Computed values

With rev-vdW-DF2 on r²SCAN+rVV10 geometries, we obtain for one NH3 molecule in a-Si4O5N2 (at one supercell's bottleneck, with a closest H–O contact of 1.96 Å and its centre 2.31 Å from the nearest atom of the empty host) (remark: not checked against measurements; a learned potential made the glass; one of the path's saddles is unconfirmed, so the barrier may be too low) an activation energy of permeability (peak of the lowest-barrier path across the glass, gas-phase reference) of 0.41 eV and an overall diffusion barrier along the optimal minimum-energy path (MEP) through the glass, referenced to the lowest-energy site of 1.51 eV.
With transition-state theory on r²SCAN+rVV10, we obtain for one HF molecule in amorphous silicon oxycarbide with 9% C and no H (modelled as Si42C10O64) (at one cell's bottleneck, in a ring of 9 Si and 9 O atoms, centred 2.42 Å from the nearest atom of the undisturbed glass, closest contact H to O 1.57 Å) (remark: not checked against measurements; the glass is a bond-switching model; for the intact gas, which may also react with the glass; uncertain by an order of magnitude or more; a real film may be far more permeable) a log_10 of the 200 °C dilute-gas permeability through that cell, expressed in mol s⁻¹ m⁻¹ Pa⁻¹ of -13.1, a log_10 of the 400 °C dilute-gas permeability through that cell, expressed in mol s⁻¹ m⁻¹ Pa⁻¹ of -13.6 and a log_10 of the 900 °C dilute-gas permeability through that cell, expressed in mol s⁻¹ m⁻¹ Pa⁻¹ of -14.0.
With ωB97M-V//r²SCAN+rVV10, we obtain for the reaction [C2H3O2]* + MoO2Br2 → Br* + [C2H3O2]MoO2Br at a full inhibitor layer of acetic acid (bound by AcOH + OH* → C2H3O2* + H2O; 3.4 per nm²) on amorphous SiO2 film surface with an areal OH density of 4.1/nm² (1.45 nm² supercell) (remark: not checked against measurements; one patch of a glass that a learned potential made; the slab has a lower form) a reaction energy between isolated reactants and isolated products of 0.79 eV.
With PW6B95-D3(BJ)//ωB97X-D3(BJ), we obtain for the gas-phase oxidative addition Ir(C2H4)Cp + CH3OH → IrH(C2H4)(CH3O)Cp (remark: the same calculation in ωB97M-V missed its lab check on activation energies) a ΔH‡(298 K) relative to separated reactants on the singlet surface of -3.1 kJ/mol.
Calculations on Ta at the Σ3 (112)[1-10] symmetric tilt grain boundary in bcc Mo (one solute atom per 0.73 nm²) with DFT-r2SCAN (remark: only its sign was checked against measurements) yield an effect of solute on work of separation, per solute atom, Rice-Wang (positive = cohesion-enhancing, negative = embrittling), ground-state solute site on either fracture surface of -0.01 eV and a ΔW_sep per unit area with the solute on its preferred fracture surface, at the most stable site of 0.00 J m-2.
Calculations on one impact of a neutral 25 eV Cl atom on clean W(110) (perpendicular incidence, nominal impact point 0.1 Å from the topmost W, incidence axis 0.10 Å from W in the top layer and 1.48 Å from W 2.1 Å below that layer, T_s = 0 K, evaluated at the projectile's force maximum) with PBEsol on r²SCAN geometries (remark: not checked against measurements; one trajectory, not a mean) yield a PE vs. resting slab + distant projectile of 20.79 eV.
With DFT-HSE06, we obtain for the F_O–Li_Zn pair in monoclinic InGaZnO4 (space group P2/m) (Ga and Zn ordered in rows, charge +1, spin 1/2, on the O site with 3 In and 1 Zn at a mean 2.12 Å, about Cs symmetry, nucleus: O with 1 Ga at 1.93 Å and 3 In at 2.20 to 2.29 Å, 2.73 Å from the atom with the most spin, mean of 2 alike) an isotropic hyperfine parameter a for ¹⁷O of -2.34 MHz, an anisotropic ¹⁷O hyperfine coupling constant b (A∥ = a + 2b) of -7.26 MHz, a ¹⁷O quadrupole coupling constant of -2.04 MHz, an electric field gradient asymmetry parameter of 0.60, a net spin within the atom's Voronoi cell of 0.038 electrons and a site-projected net spin of s character (PAW sphere) of 0.001 electrons.
With PBEsol on HSE06 geometries, we obtain for Sb on Zr's site in monoclinic ZrO2 (space group P21/c) (charge 0, spin 1/2, about C1 symmetry, nucleus: Zr with 7 O at 2.05 to 2.28 Å, 3.89 Å from the atom with the most spin) (remark: this charge is never the stable one; the isotropic part is numerically unsure by about 3 MHz; the isotropic part lacks core polarization) a ⁹¹Zr Fermi contact term A_iso of -4.53 MHz.